DFT results

compound & space group & case & method & remark & result \\
\hline
Hf$_{3}$S$_{5}$Se & Cm, monoclinic & - & LDA & doubtful: it includes the strain energy of another functional's geometry & formation energy -1.63 eV/atom \\
(0 1 0)-oriented ordered Hf$_{0.5}$ZrTi$_{0.5}$N surface & Amm2, orthorhombic & 3.8 Å film & GGA-PBE & - & mean distance to the nearest neighbour 2.149 Å; distance between the film's outermost nuclei 2.875 Å; shortest distance between two atoms 2.110 Å \\
(1 1 1)-oriented L12 CuNi$_{3}$ surface & - & 8.1 Å film & GGA-PBE & - & work function 4.99 eV \\
Cu$_{3}$TeS$_{3}$Cl & R3m, rhombohedral & - & rSCAN & doubtful: it includes the strain energy of another functional's geometry & formation energy -0.33 eV/atom \\
TaNbO$_{5}$ & P2$_{1}$/m, monoclinic & - & GGA-PBE & doubtful: it includes the strain energy of another functional's geometry & formation energy -2.76 eV/atom \\
Cs$_{3}$CuO & P6$_{3}$/mmc, hexagonal & - & r²SCAN & - & calculated band gap 1.80 eV \\
InSe & R3m & sheet, 2 layers & PBE+D3(BJ) & - & cleavage energy 0.31 J/m2 \\
PdAuAg$_{6}$ & P4/mmm, tetragonal & point defect Au$_{Pd}^{×}$, 32-atom cell, from the pure elements & WC & doubtful: it includes the strain energy of another functional's geometry & formation energy 0.02 eV \\